Q: What does DFT (r2SCAN) give for AuTaBr$_{6}$ (No. 148) (remark: doubtful)?
A: The hole mass (harmonic mean over directions) is 0.671 m_e.

Q: What does DFT (r2SCAN) give for Zn4Pb3SiAs8 (C2)?
A: The density is 6.193 g/cm³, the mean distance to the nearest neighbour is 2.460 Å, the lattice constant a is 8.281 Å, the lattice constant b is 11.78 Å, the lattice constant c is 8.307 Å and the β of the conventional cell is 90.19 °.

Task: estimate the TPSSh result for LiNbO3-type ZnGeO$_{3}$ (No. 161) (under 1.5 GPa).
Answer: calculated smallest direct gap 3.035 eV

Q: What does r2SCAN+D3(BJ) give for C$_{7}$H$_{8}$Te (No. 4)?
A: The volume is 11.4 Å³ per atom.

Q: What does DFT-PBEsol give for Ti$_{15}$Al$_{6}$Bi$_{2}$As (No. 69)?
A: The volume is 16.5 Å³ per atom.

Q: What does DFT-PBEsol give for LaAu (Pnma)?
A: The density of states within about 0.2 eV of the Fermi level is 0.801 states/eV per atom, the shear modulus (Hill average) is 19.56 GPa, the Young's modulus (Hill average) is 54.03 GPa, the Poisson's ratio (Hill average) is 0.381, the longitudinal speed of sound in a polycrystal is 3.104 km/s and the transverse speed of sound in a polycrystal is 1.361 km/s.

Q: What does MS-PBEl give for Al$_{3}$B$_{4}$N$_{6}$As (No. 160)?
A: The volume is 9.1 Å³ per atom.

Q: What does DFT-PBEsol give for Mn3Pb3Se5Te (P3m1)?
A: The volume is 24.0 Å³ per atom.

Task: estimate the DFT (r2SCAN) result for Al$_{3}$VO$_{7}$ (No. 160) (remark: doubtful).
Answer: mean electron effective mass 5.71 electron masses

Q: What does r2SCAN-L give for InGa$_{2}$Sb$_{3}$As$_{6}$ (No. 156) (remark: doubtful: it includes the strain energy of another functional's geometry)?
A: The formation energy is -0.04 eV per atom.

Q: What does DFT-PBEsol give for Ni$_{3}$C (No. 182) (+2.25% biaxial strain parallel to (10$\bar{1}$0), zero out-of-plane strain)?
A: The density of states within about 0.2 eV of the Fermi level is 0.665 states/eV per atom, the energy relative to the unstrained cell is 14.49 meV/atom and the mean in-plane stress, positive in tension is 10.32 GPa.

Q: What does DFT (r2SCAN) give for Li$_{8}$Cu (No. 139) (remark: doubtful)?
A: The volume is 17.6 Å³ per atom.